Computed values

Crystal; Symmetry; Method; Remark; Formation enthalpy [eV per atom]
PbTlFCl₂; #11; LDA; doubtful: it includes the strain energy of another functional's geometry; -1.49
silver nickel phosphide (AgNiP); #216; RPA@r2SCAN; -; 0.15